First-principles data

intermetallic La3PtCu3 [Imm2, #44] was studied in DFT (r2SCAN), where its abs. cross section per particle volume (small sphere in water, 400–700 nm) equals 22 μm²/μm³ and its abs. cross section per particle volume (small sphere in water, 700–1350 nm) equals 5.4 μm²/μm³.

calcium nitride (Ca2N) [Fd-3m, #227] was studied in DFT (r2SCAN), where its abs. cross section per particle volume (small sphere in water, 400–700 nm) equals 12 μm²/μm³ and its abs. cross section per particle volume (small sphere in water, 700–1350 nm) equals 18 μm²/μm³.

Within DFT (r2SCAN), La3Cu4Ga7 [C2/m] is found to have an abs. cross section per particle volume (small sphere in water, 400–700 nm) of 15 μm²/μm³ and an abs. cross section per particle volume (small sphere in water, 700–1350 nm) of 4.1 μm²/μm³.

Within DFT (r2SCAN), intermetallic Mg6IrAg2 [P-3m1, #164] is found to have an abs. cross section per particle volume (small sphere in water, 400–700 nm) of 15 μm²/μm³ and an abs. cross section per particle volume (small sphere in water, 700–1350 nm) of 3.8 μm²/μm³.

KSbO3-type Ir3La3O11 was studied in DFT (r2SCAN), where its abs. cross section per particle volume (small sphere in water, 400–700 nm) equals 4.4 μm²/μm³ and its abs. cross section per particle volume (small sphere in water, 700–1350 nm) equals 11 μm²/μm³.

intermetallic Ag4Al3 [C2/m, #12] was studied in DFT (r2SCAN), where its abs. cross section per particle volume (small sphere in water, 400–700 nm) equals 12 μm²/μm³ and its abs. cross section per particle volume (small sphere in water, 700–1350 nm) equals 2.6 μm²/μm³.

intermetallic Nb2Ru3Pd3 [Pmmm, #47] was studied in DFT (r2SCAN), where its abs. cross section per particle volume (small sphere in water, 400–700 nm) equals 7.2 μm²/μm³ and its abs. cross section per particle volume (small sphere in water, 700–1350 nm) equals 2.7 μm²/μm³.

GePt5Sb [P4/mmm, #123] was studied in DFT (r2SCAN), where its abs. cross section per particle volume (small sphere in water, 400–700 nm) equals 11 μm²/μm³ and its abs. cross section per particle volume (small sphere in water, 700–1350 nm) equals 3.5 μm²/μm³.

lanthanum ruthenium platinum germanide (La2RuPt3Ge4) [P-4m2, #115] was studied in DFT (r2SCAN), where its abs. cross section per particle volume (small sphere in water, 400–700 nm) equals 17 μm²/μm³ and its abs. cross section per particle volume (small sphere in water, 700–1350 nm) equals 5.7 μm²/μm³.

Within DFT (r2SCAN), Sr2Ru2Ge2C [C2/m] is found to have an abs. cross section per particle volume (small sphere in water, 400–700 nm) of 16 μm²/μm³ and an abs. cross section per particle volume (small sphere in water, 700–1350 nm) of 7.5 μm²/μm³.

Within DFT (r2SCAN), Zr2Pd3Au2 [C2/m] is found to have an abs. cross section per particle volume (small sphere in water, 400–700 nm) of 10 μm²/μm³ and an abs. cross section per particle volume (small sphere in water, 700–1350 nm) of 4.1 μm²/μm³.

K3NaOs2O9 [P63/mmc] was studied in DFT (r2SCAN), where its abs. cross section per particle volume (small sphere in water, 400–700 nm) equals 3.0 μm²/μm³ and its abs. cross section per particle volume (small sphere in water, 700–1350 nm) equals 8.4 μm²/μm³.